Calculated properties

Al3PAs2 (P3m1), +1% biaxial strain in the (10-10) plane | DFT-r2SCAN | electron effective mass m*: 0.33 m0
antifluorite Li2Se (Fm-3m), +1% biaxial strain in the (001) plane | PBE+SOC | electron effective mass m*: 0.48 m0
SrSe (Fm-3m), on the lattice of CaSe | WC | electron effective mass m*: 0.31 m0
ordered In0.5Al0.5N (R-3m) | DFT (LDA) | electron effective mass m*: 0.34 m0